DFT results

## InB$_{4}$N$_{5}$ in Imm2
DFT (PBEsol) results
remark: without LO-TO splitting
highest Γ-point phonon frequency: 1114 cm^-1

## Sr$_{2}$Li$_{2}$PSb in P$\bar{6}$m2, in the Li$_{2}$Sr$_{2}$PAs lattice
HSE06 hybrid DFT results
calculated minimum direct energy gap: 1.635 eV

## GaIr$_{2}$Sc in Fm$\bar{3}$m
HSE12 results
calculated E$_{g}$: 0.00 eV

## P$_{3}$S$_{3}$O$_{2}$ in I4/mmm
HSE06+D3(BJ) results
volume per atom: 13.6 A^3/atom